r2SCAN predicts that Dion–Jacobson CsBiNb2O7 (at 300 K) has a cubic anharmonic force as a percentage of the harmonic force at classical thermal displacements of 15, a percentage of the inverse lifetime of heat-carrying phonons due to four-phonon collisions of 13 and a percentage contribution of tunneling to thermal conductivity of 20.
r2SCAN gives zinc tellurite (#61) (at 300 K) a cubic anharmonic force as a percentage of the harmonic force at classical thermal displacements of 16, a percentage of the inverse lifetime of heat-carrying phonons due to four-phonon collisions of 12 and a percentage contribution of tunneling to thermal conductivity of 24.